1. aluminum replacing a dangling-bond carbon atom back-bonded to three silicon atoms close to the interface of SiO2 with the polar surfaces of 4H-SiC, interface 2 (SiO2 on the carbon face, (000-1), of 4H-SiC), 0.9 Å into the 4H-SiC: TASK (remark: one site in one model; its depth differs with its charge; the same calculation in HSE06 missed its lab check) E(0/-1) − EV in terms of the 4H-SiC valence band edge 2.57 eV